DFT results

| crystal | space group | system | theory | theoretical band gap [eV] |
|---|---|---|---|---|
| Mg2CdSn5O8 | Pm, no. 6 | at 2 GPa | PBE+D3 | 0.0 |